Calculated properties

Calculations on CH3CHI adsorbed on Ir(111) already carrying 4.8 I adatoms per square nanometre (surface cell area 1.03 nm²) with rev-vdW-DF2 (remark: an adsorbed state may be short-lived) yield a shortest interfacial C–Ir bond, adsorbate C to surface Ir of 2.06 angstrom, a shortest interfacial I–Ir bond, adsorbate I to surface Ir of 2.68 angstrom, a longest C–H bond in the adsorbed species of 1.11 angstrom, a C–C bond distance in the adsorbate of 1.51 angstrom and a C–I bond distance in the adsorbate of 2.27 angstrom.
With rev-vdW-DF2, we obtain for CH3 adsorbed on Si-terminated IrSi(011) (axes b < a < c) precovered with 10.2 F per nm² (1.57 nm² cell) (remark: the surface itself rearranges; the layer rearranges into a lower form than its reference; an adsorbed state may be short-lived; the layer has a lower arrangement that the search missed; the search may have missed a lower arrangement of the layer; may include a further rebuilding of the surface) a shortest interfacial C–Ir bond, adsorbate C to surface Ir of 2.21 angstrom and a C–H bond distance in the adsorbate of 1.09 angstrom.